Calculated properties

| compound | functional | shortest distance to an Rh atom at the most stable adsorption site [Å] | vertical adatom height in the most favourable adsorption site, referenced to the clean surface's outermost atom [Å] | net Bader charge at the lowest-energy adsorption site [e] | Hirshfeld spin moment (absolute value) of the adsorbed atom at its global-minimum adsorption site [μ_B] | energy cost of moving from the fcc to the hcp hollow [eV] |
|---|---|---|---|---|---|---|
| a single Mg adatom on Rh(111) | GGA-PBEsol | 2.58 | 2.04 | 1.24 | 0.00 | -0.029 |